Calculated properties

| Formula | Symmetry | Method | Result | experimental value |
|---|---|---|---|---|
| pyrochlore Y2Mn2O7 | - | hybrid DFT (HSE06) | calculated minimum direct band gap 2.78 eV; mass density 5.52 g/cm3; decomposition energy ΔEd (compound minus competing phases) -21 meV atom⁻¹ | - |
| AlGeTe | R-3m | hybrid DFT (HSE06) | calculated minimum direct band gap 1.14 eV; calculated fundamental gap including spin–orbit effects 1.08 eV | - |
| RbNa2BO3 | #59 | hybrid DFT (HSE06) | calculated minimum direct band gap 5.11 eV | - |
| AcTaO4 | #88 | hybrid DFT (HSE06) | calculated minimum direct band gap 6.57 eV | - |
| Ca4O(PO4)2 | P21 | hybrid DFT (HSE06) | calculated minimum direct band gap 6.19 eV | - |
| BeSiP2 | I-42d | hybrid DFT (HSE06) | calculated minimum direct band gap 1.87 eV | - |
| Li4Ni3Mn3W2O16 | Cm | r2SCAN+U | calculated minimum direct band gap 1.51 eV; calculated fundamental gap including spin–orbit effects 1.23 eV | - |
| rock-salt CaS | #225 | hybrid DFT (HSE06) | calculated minimum direct band gap 4.32 eV | smallest direct gap = 5.3 eV |
| KGe2N3 | #36 | hybrid DFT (HSE06) | calculated minimum direct band gap 3.29 eV; calculated fundamental gap including spin–orbit effects 3.29 eV | - |
| Cs2TlYBr6 | #225 | hybrid DFT (HSE06) | calculated minimum direct band gap 4.40 eV | - |
| K2NaAlF6 | #225 | hybrid DFT (HSE06) | calculated minimum direct band gap 9.51 eV | - |
| brucite Mg(OH)2 | #164 | hybrid DFT (HSE06) | calculated minimum direct band gap 6.45 eV | - |